Calculated properties

Q: What does BEEF-vdW give for ordered Fe2CuAl1.5Ga1.5 (I4/mmm, tetragonal)?
A: The average DOS within approximately ±0.4 eV of the Fermi level is 0.850 states/eV per atom and the largest local magnetic moment (spin contribution) is 0.000 μ_B.

Task: estimate the DFT-PBEsol result for Mg substituting for Bi (5-fold site) in SrPd2Bi2 (P-1) (1 in 12).
Answer: average DOS within approximately ±0.4 eV of the Fermi level 0.474 states/eV per atom

Task: estimate the r2SCAN-L result for a neutral N vacancy (VN) in Hf6Al2N (Fm-3m, cubic) (36-atom host supercell).
Answer: average DOS within approximately ±0.4 eV of the Fermi level 0.751 states/eV per atom

Q: What does DFT-HSE06 give for Mg3La4Ag (P4/mmm, tetragonal)?
A: The average DOS within approximately ±0.4 eV of the Fermi level is 0.805 states/eV per atom.

Task: estimate the r2SCAN+SOC result for a neutral Ag interstitial in Sr2AgZn (P4/mmm) (32-atom cell).
Answer: average DOS within approximately ±0.4 eV of the Fermi level 0.677 states/eV per atom

Q: What does DFT-HSE06 give for a neutral Sr-on-Sn antisite (SrSn) (site 2 of 3) in Sr2MgGa3Sn4 (P-4m2, tetragonal) (30-atom host supercell)?
A: The average DOS within approximately ±0.4 eV of the Fermi level is 0.288 states/eV per atom.

Q: What does DFT-HSE06 give for Mo-site Pb (PbMo) in β-molybdenum digermanide (1 in every 9 substituted)?
A: The average DOS within approximately ±0.4 eV of the Fermi level is 0.246 states/eV per atom.

Q: What does DFT-PBEsol give for a neutral W vacancy (VW) in Ta2W2Ru (I4/mmm, tetragonal) (25-atom host supercell)?
A: The average DOS within approximately ±0.4 eV of the Fermi level is 0.639 states/eV per atom.

Task: estimate the DFT-r2SCAN result for PdCu2Zn3 (P4/mmm, tetragonal).
Answer: average DOS within approximately ±0.4 eV of the Fermi level 0.287 states/eV per atom

Task: estimate the BEEF-vdW result for Hf3Nb3Si2 (R-3, rhombohedral).
Answer: average DOS within approximately ±0.4 eV of the Fermi level 1.017 states/eV per atom

Task: estimate the DFT-PBEsol result for SrPd12 (Immm, orthorhombic).
Answer: average DOS within approximately ±0.4 eV of the Fermi level 1.357 states/eV per atom

Q: What does r2SCAN+rVV10 give for Mn substituting for W (site 1 of 3) in W2N3 (Cm) (1 in 12)?
A: The average DOS within approximately ±0.4 eV of the Fermi level is 0.287 states/eV per atom.

Q: What does MN15-L give for Ti-site Bi (BiTi) in Ti2GeN (P6_3/mmc, hexagonal) (x_Bi = 25%)?
A: The average DOS within approximately ±0.4 eV of the Fermi level is 0.443 states/eV per atom.

Task: estimate the DFT-r2SCAN result for Se-site Bi (BiSe) (site 1 of 4) in NbWSe2Te2 (Cm, monoclinic) (x_Bi = 12.5%) (remark: doubtful: the cells may differ in a second way, such as a distortion that only some of them made, so their differences needn't come from the stated change).
Answer: average DOS within approximately ±0.4 eV of the Fermi level 0.453 states/eV per atom

Q: What does DFT-r2SCAN give for Sc-site Ta (TaSc) (10-fold site) in Sc3FeSi3 (C2/m, monoclinic) (1 in every 18 substituted)?
A: The average DOS within approximately ±0.4 eV of the Fermi level is 0.571 states/eV per atom.

Q: What does DFT (LDA) give for Sn-site Al (AlSn) in Ca6Sn2NS (Fm-3m, cubic) (1 in every 8 substituted)?
A: The average DOS within approximately ±0.4 eV of the Fermi level is 0.493 states/eV per atom.

Q: What does optB86b-vdW give for In2GaTe3 (P-3m1, trigonal)?
A: The average DOS within approximately ±0.4 eV of the Fermi level is 0.446 states/eV per atom.

Q: What does DFT-HSE06 give for Re-site vanadium in Ba2CaReO6 (I4/m, tetragonal) (1 in every 4 substituted)?
A: The average DOS within approximately ±0.4 eV of the Fermi level is 0.294 states/eV per atom.

Q: What does BEEF-vdW give for a neutral Ba interstitial (Ba_i) in BaNbAs (P4/nmm, tetragonal) (48-atom host supercell)?
A: The average DOS within approximately ±0.4 eV of the Fermi level is 0.519 states/eV per atom.

Task: estimate the DFT (LDA) result for a neutral Sc vacancy (VSc) in Sc3NiGa3Si2 (P31m, trigonal) (27-atom host supercell).
Answer: average DOS within approximately ±0.4 eV of the Fermi level 0.412 states/eV per atom

Q: What does DFT-r2SCAN give for Cr-site Sn (Sn_Cr) (8-fold site) in Cr4VTe8 (P-3m1, trigonal) (1 in every 8 substituted)?
A: The average DOS within approximately ±0.4 eV of the Fermi level is 0.462 states/eV per atom, the DOS spin polarization near E_F is 50.34 %, the total magnetization of the cell is 23.77 μ_B and the largest local magnetic moment (spin contribution) is 3.403 μ_B.

Q: What does DFT-PBEsol give for a neutral Sc interstitial (Sc_i) in CaSc2In9 (P4/mmm, tetragonal) (24-atom host supercell)?
A: The average DOS within approximately ±0.4 eV of the Fermi level is 0.481 states/eV per atom.

Task: estimate the r2SCAN+SOC result for Nb-site Sn (SnNb) (site 1 of 4) in Nb6WIr (Amm2, orthorhombic) (1 in every 24 substituted).
Answer: average DOS within approximately ±0.4 eV of the Fermi level 0.634 states/eV per atom

Task: estimate the DFT-HSE06 result for Ir-site Sn (Sn_Ir) in A15 V3Ir (Pm-3n, cubic) (1 in every 8 substituted).
Answer: average DOS within approximately ±0.4 eV of the Fermi level 0.551 states/eV per atom